Calculated properties

| compound | space group | system | theory | remark | result |
|---|---|---|---|---|---|
| ScCoBN | P4/nmm | Bi substituting for Sc, 1 in 8 | DFT-PBEsol | - | electronic DOS in a window of about ±0.4 eV centered on the Fermi energy 0.342 states/eV per atom |
| MgTaVO6 | Cm | - | PBEsol+U | doubtful | electron band mass 2.26 m_0 |
| RuNi₂Cu₂ (112̄0) | R3̄m | 6.4 Å thin film | DFT-PBEsol | - | magnetization M 0.14 Bohr magnetons per atom |
| Fe₃Al₄ | I4/mmm | Os_Fe defect (9-fold site), 1-in-15 replacement | DFT-PBEsol | - | lattice parameter along the a axis 2.981 Å; unit cell dimension c 19.70 Å; average nearest-neighbor distance at the 9-coordinate dopant site 2.557 Å; change in average atomic volume 0.857 % |
| Sn5SSe4 | I4/mmm | - | DFT-PBEsol | - | enthalpy of formation -0.45 eV atom⁻¹ |
| Ni4CuAg2 | Cmcm | - | MACE-MPA-0 (machine-learned potential) | - | GH 57.68 GPa; E_Hill 152.2 GPa; max. Γ phonon freq. (computed cell) 241.2 cm⁻¹; energy of mixing ΔE_mix (reference states: Ni₄Cu₃ and Ni₄Ag₃, both in space group I4/mmm) 33.49 meV/atom; Voigt-Reuss-Hill Poisson ratio ν_VRH 0.319; polycrystalline longitudinal elastic wave velocity vl 4.832 km s⁻¹ |
| scandium dioxide (010) | C2/m | 6.7 Å thin film | hybrid DFT (HSE06) | - | electron affinity (EA) 1.35 eV |
| MgGeF₄ | P1 | two-dimensional (2D) nanosheet, 2-layer slab | DFT (LDA) | - | IP 6.93 eV |
| GeSiCSn (010) | Pmm2 | 9.4 Å thin film | BEEF-vdW | - | work function Φ 4.67 eV |
| NiAg2Cu4 | R3m | (11-20) surface, 5.3 Å film | r2SCAN+rVV10 | - | calculated band gap Eg 0.00 eV |
| Au₆In₂Sn | C2/m | - | vdW-DF3-opt1 | - | calculated band gap Eg 0.00 eV |
| CdCl2-type CoCl2 | R-3m | sheet, 3 layers | DFT (r2SCAN) | - | magnetization M 1.00 Bohr magnetons per atom |
| TiIrGe | P6̄m2 | - | MACE-MPA-0 (machine-learned potential) | - | enthalpy of formation -0.71 eV atom⁻¹ |
| ZrIn₇S₈ | P1 | dopant pair: middle | DFT (r2SCAN) | - | calculated max. energy gap near EF 0.585 eV; calculated HOMO-LUMO gap 0.000 eV |
| RuPt₂Ni₂Al₅ | P4mm | Sn_Al defect (site 2 of 5), 20% Sn-doped | WC | - | electronic DOS in a window of about ±0.4 eV centered on the Fermi energy 0.409 states/eV per atom |
| HgC₄N₂H₄Br₂ (100) | C2/m | 11.9 Å thin film | hybrid DFT (HSE06) | doubtful: this method may have relaxed the cell to another structure than the given one | calculated band gap Eg 4.08 eV |
| LaIr₂GeSi (100) | I4mm | 4.1 Å thin film | r2SCAN+SOC | doubtful: it includes the strain energy of another functional's geometry | γ_surf 1.70 J m⁻² |
| Nb₅Mo | Cmmm | - | PET-OMAD-S (machine-learned potential) | - | mean atomic volume 17.1 A^3/atom |
| Hf5Te4 | I4/m | W substituting for Hf (13-fold site), 1 in 15 | SevenNet-0 (machine-learned potential) | - | ΔE_sub 1.72 eV |
| ZrTi₂V₂N₅ | I4/mmm | - | TM | doubtful: it includes the strain energy of another functional's geometry | enthalpy of formation -1.48 eV atom⁻¹ |
| Ta3Mo3S5NSe6 | - | sheet, far pair | DFT (r2SCAN) | doubtful | work function Φ 5.96 eV |
| PbTe₃ | P4/nmm | Bi_Pb defect, 1-in-8 replacement | DFT-PBEsol | - | ΔE_sub 0.23 eV |
| TiTaW₄ (100) | Cmmm | 8.9 Å thin film | hybrid DFT (HSE06) | - | work function Φ 4.81 eV |
| Co₂Si₃ | - | slab model of the (0001) surface, with a thickness of about 9 Å | DFT (LDA) | - | electronic DOS in a window of about ±0.2 eV centered on the Fermi energy 0.695 states/eV per atom |
| monoclinic indium vanadate | C2/m | Nb_In defect (site 1 of 2), 25% Nb-doped | WC | - | total spin moment ms of the cell 2 μ_B; largest local magnetic moment (spin contribution) 0.770 μ_B |
| Zr₂Nb₂CN₃ | R3m | - | DFT-PBEsol | without LO-TO splitting | highest Γ-point phonon frequency 629 cm⁻¹ |
| iodine | P2/c | Hᵢ⁰ defect, 32-site supercell | rVV10 | - | largest displacement of a host atom 0.387 Å |
| HfTa2Ge2 | P4/mbm | (100) surface, 6.9 Å film | hybrid DFT (HSE06) | - | calculated band gap Eg 0.00 eV |
| Mn₄CoCu₇Al₄ | P4̄3m | - | MACE-MPA-0 (machine-learned potential) | - | enthalpy of formation -0.17 eV atom⁻¹ |
| RaSr2S3 | P-3m1 | (10-10) surface, 11.3 Å film | DFT (r2SCAN) | - | IP 3.44 eV |
| Ru₆CuIr₂Co₆ | Cm | - | PET-OMat-S (machine-learned potential) | not the ground state | transverse elastic wave velocity in the polycrystal 3.245 km s⁻¹; Debye temperature (elastic) 459.4 K |
| Co₆Hf₂ZrSi₆ | C2/m | - | SG4 | - | electronic DOS in a window of about ±0.4 eV centered on the Fermi energy 0.553 states/eV per atom |